Calculated properties

Ba3CaPt8 (R3m)
functional: r²SCAN
reflectivity (450 nm): 45 %
reflectivity (550 nm): 62 %
reflectivity (633 nm): 59 %
reflectivity (650 nm): 58 %

In3Sn (Immm)
functional: r²SCAN
reflectivity (450 nm): 89 %
reflectivity (550 nm): 88 %
reflectivity (633 nm): 87 %
reflectivity (650 nm): 87 %

Sr2Ir2ZnGa (#72)
functional: r²SCAN
reflectivity (450 nm): 59 %
reflectivity (550 nm): 57 %
reflectivity (633 nm): 56 %
reflectivity (650 nm): 57 %

Pt6Zn5Si (#71)
functional: r²SCAN
reflectivity (450 nm): 45 %
reflectivity (550 nm): 52 %
reflectivity (633 nm): 58 %
reflectivity (650 nm): 59 %

ZrNiSi2 (#63)
functional: r²SCAN
reflectivity (450 nm): 52 %
reflectivity (550 nm): 52 %
reflectivity (633 nm): 57 %
reflectivity (650 nm): 57 %

Ca3Mg3InGa2 (#189)
functional: r²SCAN
reflectivity (450 nm): 61 %
reflectivity (550 nm): 59 %
reflectivity (633 nm): 67 %
reflectivity (650 nm): 67 %

Nb2CoPd (P4/mmm)
functional: r²SCAN
reflectivity (450 nm): 55 %
reflectivity (550 nm): 61 %
reflectivity (633 nm): 65 %
reflectivity (650 nm): 65 %

Zr5AgIn4 (#123)
functional: r²SCAN
reflectivity (450 nm): 45 %
reflectivity (550 nm): 47 %
reflectivity (633 nm): 48 %
reflectivity (650 nm): 48 %

SrPt4In6 (#121)
functional: r²SCAN
reflectivity (450 nm): 59 %
reflectivity (550 nm): 55 %
reflectivity (633 nm): 49 %
reflectivity (650 nm): 48 %

V5Fe3 (#123)
functional: r²SCAN
reflectivity (450 nm): 54 %
reflectivity (550 nm): 56 %
reflectivity (633 nm): 58 %
reflectivity (650 nm): 58 %

Rh2NbIn (#123)
functional: r²SCAN
reflectivity (450 nm): 55 %
reflectivity (550 nm): 56 %
reflectivity (633 nm): 61 %
reflectivity (650 nm): 61 %

Ga5AlSn (P4/mmm)
functional: r²SCAN
reflectivity (450 nm): 87 %
reflectivity (550 nm): 89 %
reflectivity (633 nm): 90 %
reflectivity (650 nm): 90 %

Ba3Au2Ge2 (#71)
functional: r²SCAN
reflectivity (450 nm): 37 %
reflectivity (550 nm): 40 %
reflectivity (633 nm): 39 %
reflectivity (650 nm): 38 %

Zr2RhCu (#11)
functional: r²SCAN
reflectivity (450 nm): 47 %
reflectivity (550 nm): 51 %
reflectivity (633 nm): 55 %
reflectivity (650 nm): 56 %

NiBiSb (#31)
functional: r²SCAN
reflectivity (450 nm): 64 %
reflectivity (550 nm): 64 %
reflectivity (633 nm): 64 %
reflectivity (650 nm): 64 %

Cu5AuZn6 (Cmmm)
functional: r²SCAN
reflectivity (450 nm): 57 %
reflectivity (550 nm): 61 %
reflectivity (633 nm): 77 %
reflectivity (650 nm): 83 %

Ta6NiAl2 (P-62m)
functional: r²SCAN
reflectivity (450 nm): 52 %
reflectivity (550 nm): 55 %
reflectivity (633 nm): 55 %
reflectivity (650 nm): 55 %

SrAu3Zn2 (#191)
functional: r²SCAN
reflectivity (450 nm): 47 %
reflectivity (550 nm): 84 %
reflectivity (633 nm): 83 %
reflectivity (650 nm): 83 %

SrAl2Sn2 (P-3m1)
functional: r²SCAN
reflectivity (450 nm): 58 %
reflectivity (550 nm): 49 %
reflectivity (633 nm): 48 %
reflectivity (650 nm): 48 %

Zr2Mn (#164)
functional: r²SCAN
reflectivity (450 nm): 53 %
reflectivity (550 nm): 58 %
reflectivity (633 nm): 57 %
reflectivity (650 nm): 57 %

L12 Pt3Sn
functional: r²SCAN
reflectivity (450 nm): 59 %
reflectivity (550 nm): 62 %
reflectivity (633 nm): 63 %
reflectivity (650 nm): 63 %

BaRuAl3 (Pm-3m)
functional: r²SCAN
reflectivity (450 nm): 46 %
reflectivity (550 nm): 42 %
reflectivity (633 nm): 38 %
reflectivity (650 nm): 38 %

Sr2Pd3ZnAs4 (#115)
functional: r²SCAN
reflectivity (450 nm): 29 %
reflectivity (550 nm): 34 %
reflectivity (633 nm): 47 %
reflectivity (650 nm): 50 %

YCu2F8 (#97)
functional: r²SCAN
reflectivity (450 nm): 7 %
reflectivity (550 nm): 8 %
reflectivity (633 nm): 6 %
reflectivity (650 nm): 6 %